DFT results

ωB97M-V//ωB97X-D3(BJ) predicts that the gas-phase reaction C6H5NH2 + Si(OH)(OSiH3)3 → H2O + Si(OSiH3)3(NHC6H5) (second reactant: a molecular model of a lone silanol; surface modeled: silica) has a Eckart tunneling factor at the highest transition state (100 °C) of 2.9, a Eckart tunneling factor at the highest transition state (200 °C) of 1.9, a Eckart tunneling factor at the highest transition state (300 °C) of 1.5 and a Eckart tunneling factor at the highest transition state (400 °C) of 1.3.

ωB97M-V//ωB97X-D3(BJ) gives the gas-phase addition of H$_{2}$O to OsO$_{4}$ to form OsO$_{3}$(OH)$_{2}$ a Eckart tunneling factor at the highest transition state (100 °C) of 2.5, a Eckart tunneling factor at the highest transition state (200 °C) of 1.7, a Eckart tunneling factor at the highest transition state (300 °C) of 1.4 and a Eckart tunneling factor at the highest transition state (400 °C) of 1.3.

ωB97M-V//ωB97X-D3(BJ) predicts that the gas-phase reaction Si(OCH3)3(CH2CH2CH3) + Si(OH)3(Si(OH)3) → Si(OCH3)2(Si(OH)3)(CH2CH2CH3) + Si(OH)3(OCH3) (second reactant: a molecular model of an oxygen vacancy, which is an Si-Si bond; surface modeled: silica) has a Eckart tunneling factor at the highest transition state (100 °C) of 1, a Eckart tunneling factor at the highest transition state (200 °C) of 1, a Eckart tunneling factor at the highest transition state (300 °C) of 1 and a Eckart tunneling factor at the highest transition state (400 °C) of 1.

ωB97M-V//ωB97X-D3(BJ) gives the gas-phase silylation Cu(hfac)(vtms) + SiH4 → Cu(SiH3)(vtms) + Hhfac (Hhfac: hexafluoroacetylacetone (enol), hfac: hexafluoroacetylacetonate, vtms: vinyltrimethylsilane, SiC5H12) a Eckart tunneling factor at the highest transition state (100 °C) of 1, a Eckart tunneling factor at the highest transition state (200 °C) of 1, a Eckart tunneling factor at the highest transition state (300 °C) of 1 and a Eckart tunneling factor at the highest transition state (400 °C) of 1.

ωB97M-V//ωB97X-D3(BJ) gives the gas-phase abstraction SiHCl3 + SiH3 → SiHCl2 + SiH3Cl a Eckart tunneling factor at the highest transition state (100 °C) of 1, a Eckart tunneling factor at the highest transition state (200 °C) of 1, a Eckart tunneling factor at the highest transition state (300 °C) of 1 and a Eckart tunneling factor at the highest transition state (400 °C) of 1.

ωB97M-V//ωB97X-D3(BJ) predicts that the gas-phase protolysis PtCl2(CO)2 + CH3CH(CH3)OH → Pt(CH3CH(CH3)O)Cl(CO)2 + HCl has a Eckart tunneling factor at the highest transition state (100 °C) of 1, a Eckart tunneling factor at the highest transition state (200 °C) of 1, a Eckart tunneling factor at the highest transition state (300 °C) of 1 and a Eckart tunneling factor at the highest transition state (400 °C) of 1.

ωB97M-V//ωB97X-D3(BJ) gives the gas-phase addition WOF4 + H2 → WH(OH)F4 a Eckart tunneling factor at the highest transition state (100 °C) of 8.1, a Eckart tunneling factor at the highest transition state (200 °C) of 3.1, a Eckart tunneling factor at the highest transition state (300 °C) of 2.1 and a Eckart tunneling factor at the highest transition state (400 °C) of 1.7.

ωB97M-V//ωB97X-D3(BJ) predicts that the gas-phase oxidative addition Ru(C2H5)Cp(CO) + HI → RuH(C2H5)CpI(CO) has a Eckart tunneling factor at the highest transition state (100 °C) of 1.4, a Eckart tunneling factor at the highest transition state (200 °C) of 1.2, a Eckart tunneling factor at the highest transition state (300 °C) of 1.2 and a Eckart tunneling factor at the highest transition state (400 °C) of 1.1.

ωB97M-V//ωB97X-D3(BJ) gives the gas-phase formation of AlH(SiHCl$_{2}$)(CH$_{3}$) and CH$_{4}$ from AlH(CH$_{3}$)$_{2}$ and SiH$_{2}$Cl$_{2}$ by silylation a Eckart tunneling factor at the highest transition state (100 °C) of 4.3, a Eckart tunneling factor at the highest transition state (200 °C) of 2.3, a Eckart tunneling factor at the highest transition state (300 °C) of 1.7 and a Eckart tunneling factor at the highest transition state (400 °C) of 1.5.

ωB97M-V//ωB97X-D3(BJ) predicts that the gas-phase reaction RuCp2 + SiCl(OSiH3)3 → RuCpCl + Si(OSiH3)3(cyclo[CHCHCHCHCH]) (second reactant: a molecular model of a chloride; surface modeled: silica) has a Eckart tunneling factor at the highest transition state (100 °C) of 1, a Eckart tunneling factor at the highest transition state (200 °C) of 1, a Eckart tunneling factor at the highest transition state (300 °C) of 1 and a Eckart tunneling factor at the highest transition state (400 °C) of 1.

ωB97M-V//ωB97X-D3(BJ) gives the gas-phase ligand exchange Ni(acac)2 + BH3 → NiH(acac) + BH2OC(CH3)(CHC(CH3)(O)) (acac: acetylacetonate) a Eckart tunneling factor at the highest transition state (100 °C) of 1.2, a Eckart tunneling factor at the highest transition state (200 °C) of 1.1, a Eckart tunneling factor at the highest transition state (300 °C) of 1.1 and a Eckart tunneling factor at the highest transition state (400 °C) of 1.

ωB97M-V//ωB97X-D3(BJ) gives the metathesis reaction NbCl$_{5}$ + AlH(CH$_{3}$)$_{2}$ → NbHCl$_{4}$ + Al(CH$_{3}$)$_{2}$Cl in the gas phase a Eckart tunneling factor at the highest transition state (100 °C) of 1, a Eckart tunneling factor at the highest transition state (200 °C) of 1, a Eckart tunneling factor at the highest transition state (300 °C) of 1 and a Eckart tunneling factor at the highest transition state (400 °C) of 1.

ωB97M-V//ωB97X-D3(BJ) gives the gas-phase abstraction pathway from Zn(CH$_{3}$)$_{2}$ + CH$_{3}$ to Zn(CH$_{2}$)(CH$_{3}$) + CH$_{4}$ a Eckart tunneling factor at the highest transition state (100 °C) of 11, a Eckart tunneling factor at the highest transition state (200 °C) of 3.9, a Eckart tunneling factor at the highest transition state (300 °C) of 2.4 and a Eckart tunneling factor at the highest transition state (400 °C) of 1.9.

ωB97M-V//ωB97X-D3(BJ) predicts that the gas-phase oxidative addition Rh(C2H4)(acac) + H2O → RhH(C2H4)(acac)(OH) (acac: acetylacetonate) has a Eckart tunneling factor at the highest transition state (100 °C) of 1.9, a Eckart tunneling factor at the highest transition state (200 °C) of 1.5, a Eckart tunneling factor at the highest transition state (300 °C) of 1.3 and a Eckart tunneling factor at the highest transition state (400 °C) of 1.2.

ωB97M-V//ωB97X-D3(BJ) predicts that the gas-phase reaction Si(CH3)3(NHSi(CH3)3) + SiCl(OSiH3)3 → SiCl(CH3)3 + Si(CH3)3(NHSi(OSiH3)3) (second reactant: a molecular model of a chloride; surface modeled: silica) has a Eckart tunneling factor at the highest transition state (100 °C) of 1, a Eckart tunneling factor at the highest transition state (200 °C) of 1, a Eckart tunneling factor at the highest transition state (300 °C) of 1 and a Eckart tunneling factor at the highest transition state (400 °C) of 1.

ωB97M-V//ωB97X-D3(BJ) predicts that the gas-phase abstraction SiCl4 + CH3 → SiCl3 + CH3Cl has a Eckart tunneling factor at the highest transition state (100 °C) of 1.1, a Eckart tunneling factor at the highest transition state (200 °C) of 1.1, a Eckart tunneling factor at the highest transition state (300 °C) of 1 and a Eckart tunneling factor at the highest transition state (400 °C) of 1.